formula, case, theory, remark, result
AlMe3 adsorbed on bare rutile SnO2(110), "non-dissociative adsorption, θ = 0.78 nm⁻²", RPBE-D3//r²SCAN+rVV10, "not checked against measurements; the gap nearly closes, so it's sensitive to the cell and method; depends on the slab's thickness; counts from the monomer, though the vapour can be largely dimers; at best metastable, as a reacted form is lower in r2SCAN+rVV10", adsorption energy (negative if bound) -1.44 eV
"H/Ge(100)-p(2×2) (bare surface, buckled dimers)", surface coverage 0.78 /nm², HSE06-D3//r²SCAN+rVV10, the same calculation in r2SCAN+rVV10 missed its lab check, adsorption energy (negative if bound) -2.64 eV; E_ad referenced to 0.5 H2 -0.38 eV
SiCl3I adsorbed on Si-terminated PtSi(011) (axes b < a < c), -, RPBE//rev-vdW-DF2, the same calculation in rev-vdW-DF2 missed its lab check, "adsorption energy E_ads (negative = bound) 0.27 eV; E_form using HCl, SiH4, HI and H2 gases as references -2.34 eV"
Ru(Me-amd)2(CO)2 adsorbed on Ru(0001), "Me-amd: N,N'-dimethylacetamidinate", rev-vdW-DF2, this method missed its lab check, adsorption energy E_ads (negative = bound) -3.64 eV; formation energy w.r.t. Ru(s) + CH4(g) + NH3(g) + H2O(g) + H2(g) 9.51 eV
AlH3(N(CH3)3) adsorbed on Al/Ni-terminated NiAl(110) precovered with 4.3 CO per nm², 0.94 nm² cell, r²SCAN+rVV10//rev-vdW-DF2, the same calculation in rev-vdW-DF2 missed its lab check on clean surfaces, adsorption energy E_ads (negative = bound) -2.45 eV; ΔE_ads relative to the clean surface (positive = weaker adsorption) -0.10 eV
"adsorbed CO on TMS-capped α-cristobalite SiO2(101), 2.4 O-TMS/nm² and 2.4 OH/nm²", "non-dissociative adsorption, θ = 0.61 nm⁻²", rev-vdW-DF2//r²SCAN+rVV10, not checked against measurements; one of several forms of this termination, adsorption energy (negative if bound) -0.25 eV
Si3H8 adsorbed on Si-terminated tetragonal MoSi2(112), -, RPBE//rev-vdW-DF2, the same calculation in rev-vdW-DF2 missed its lab check, adsorption energy E_ads (negative = bound) 0.28 eV; formation energy with SiH4(g) and H2(g) as reference states 0.48 eV
CF2 adsorbed on the clean La2O3(0001) surface of the hexagonal phase, "non-dissociative adsorption, θ = 0.83 nm⁻²", ωB97M-V//r²SCAN+rVV10, "not checked against measurements; at best metastable, as a reacted form is lower in r2SCAN+rVV10", adsorption energy (negative if bound) -1.82 eV
AlMe3 adsorbed on amorphous InGaZnO4 with 6.9 OH per nm², "non-dissociative adsorption, θ = 0.86 nm⁻²", HSE06-D3//r²SCAN+rVV10, "not checked against measurements; one small patch, and a learned potential made the glass; counts from the monomer, though the vapour can be largely dimers; the surface is metastable, as it has a lower form; at best metastable, as a reacted form is lower in r2SCAN+rVV10", adsorption energy (negative if bound) -1.87 eV
"H2S-adsorbed hydroxylated bixbyite Y2O3 (111) surface, 3.1 bridging OH groups/nm²", "non-dissociative adsorption, θ = 0.52 nm⁻²", ωB97M-V//r²SCAN+rVV10, "not checked against measurements; at best metastable, as a reacted form is lower in r2SCAN+rVV10", adsorption energy (negative if bound) -0.53 eV
C2H2* on Si-terminated IrSi(011) (setting with b < a < c), -, optB88-vdW//rev-vdW-DF2, the same calculation in rev-vdW-DF2 missed its lab check, adsorption energy E_ads (negative = bound) -2.11 eV; formation energy with CH4(g) and H2(g) as reference states 2.32 eV
AlCl3 on θ-TaN(0001) capped by one full layer of NH standing in for the next N layer, "non-dissociative adsorption, θ = 1.12 nm⁻²", vdW-DF2, "not checked against measurements; an idealized termination; counts from the monomer, though the vapour can be largely dimers; a bond of the surface opens", adsorption energy (negative if bound) -1.43 eV